| crystal | symmetry | system | theory | remark | result |
|---|---|---|---|---|---|
| cubic Na3BiSe4 (sodium bismuth selenide) | I-43m | neutral bismuth-site vacancy, 32-atom host supercell | r2SCAN | - | mean radial shift ⟨Δr⟩ of the defect's first neighbours (negative if inward) -0.822 Å; displacement d_max of the most displaced host atom 2.347 Å |
| cubic WO3 (tungstic oxide) | Pm-3m | nitrogen substituting for oxygen, with 8.33% nitrogen | r2SCAN | - | a-axis length 3.823 Å; doped-site bond distance d_avg, averaged over the 2 nearest neighbours 1.941 Å; relative variation of the volume per atom 1.220 % |
| monoclinic Au3CuSn4 intermetallic | C2/m | (100) face, slab thickness = 16.1 Å | PBEsol+D3(BJ) | doubtful: it includes the strain energy of another functional's geometry | surface energy 1.55 J/m² |
| InGa3As3Sb | Cm | (010) surface, 4.2 Å film | PET-OMAD-S (machine-learned potential) | - | surface energy 0.46 J/m² |